## Nb8TiY7O32 (C2)
r2SCANh results
remark: the magnetic order is undecided
total magnetic moment per atom: 0.02 μB/atom

## Zn8RuGe7As12P4 (P1)
r2SCAN results
rigidity modulus: 45 GPa
E: 112 GPa